First-principles data

| Formula | Symmetry | Method | Mixing enthalpy with respect to C2/m GeAs and C2/m SnAs [meV/atom] |
|---|---|---|---|
| SnGeAs2 | Cm | optB88-vdW | 14.69 |